HSE06-D3(BJ)//r2SCAN+rVV10 predicts that the reaction Al-N-H* + AlMe3 → Al-N-AlMe2* + CH4 (next cycle's ligand exchange; following N-H* + AlMe3 → N-AlMe2* + CH4 and then N-AlMe2* + NH3 → N-AlMe(NH2)* + CH4 and then N-AlMe(NH2)* + NH3 → N-Al(NH2)2* + CH4; the grafted Al is bonded to one N and two NH2 of the surface) on β-Si3N4(0001) terminated with 6.0 NH2 and 6.0 NH groups per nm² (slab area 1.50 nm² per cell) (remark: other bonds change too) has a calculated gap of the thin slab with its surface states (at the transition state) of 4.46 eV, a calculated gap of the thin slab with its surface states (after the step, with any gaseous product gone) of 4.44 eV, a highest occupied level of the slab (after the step, with any gaseous product gone, relative to vacuum) of -5.55 eV and a lowest unoccupied level of the slab (after the step, with any gaseous product gone, relative to vacuum) of -1.12 eV. r2SCAN+rVV10 predicts that a free-standing (110) film of 10 cation layers cut from rock salt (Fm-3m) ZnO (2×2 cell, with 5 H2O taken up on each face per 51 Å² cell) (remark: not checked against measurements) has a change from the bulk in the spacing between cation layers 1 and 2 (counted from the surface, mean of both faces) of 10.3 %, a change from the bulk in the spacing between cation layers 2 and 3 (counted from the surface, mean of both faces) of -3.9 %, a change from the bulk in the spacing between cation layers 3 and 4 (counted from the surface, mean of both faces) of 1.9 %, a change from the bulk in the spacing between cation layers 4 and 5 (counted from the surface, mean of both faces) of -1.0 % and a change from the bulk in the spacing between cation layers 5 and 6 (counted from the surface, mean of both faces) of 0.8 %.